{"formula": "rhombohedral B7P2N3Sb2", "sg": "#160", "xc": "PBEsol", "calculated E_gap [eV]": 0.0}
{"formula": "rhombohedral CdB2GeO6", "sg": "#148", "xc": "HSE06", "calculated E_gap [eV]": 5.4}
{"formula": "trigonal ordered Zr0.5Hf0.5NbN2", "sg": "#156", "xc": "TPSS", "calculated E_gap [eV]": 0.0}
{"formula": "orthorhombic Sr3PbTe4", "sg": "#47", "xc": "GAM", "calculated E_gap [eV]": 1.7}
{"formula": "tetragonal ordered Hf0.75Ti0.25GaSb", "sg": "#107", "xc": "OFR2", "calculated E_gap [eV]": 0.0}
{"formula": "orthorhombic Zr2N", "sg": "#58", "xc": "HISS", "calculated E_gap [eV]": 0.0}
{"formula": "MgAl2O4", "sg": "Cmcm", "case": "+1% uniaxial strain along [001]", "xc": "GW (G0W0@r2SCAN)", "calculated E_gap [eV]": 8.2}
{"formula": "tetragonal ZnMoO4", "sg": "#88", "case": "pressurized to 8 GPa", "xc": "HSE06", "calculated E_gap [eV]": 3.1, "observed": "ZnMoO4 (wolframite, P2/c) at ambient pressure: band gap = 3.22 eV"}
{"formula": "orthorhombic MgSeO4", "sg": "#63", "xc": "HSE06", "calculated E_gap [eV]": 5.2}
{"formula": "Cs2PoBrCl5", "sg": "I4mm", "xc": "DD-r2SCANH", "calculated E_gap [eV]": 5.1}
{"formula": "rhombohedral ordered ZnAl1.5In0.5O4", "sg": "#166", "xc": "LDA", "calculated E_gap [eV]": 2.9}
{"formula": "LiLuC2O6", "sg": "R-3", "case": "+0.8% uniaxial strain along [0001]", "xc": "PBEsol", "calculated E_gap [eV]": 4.5}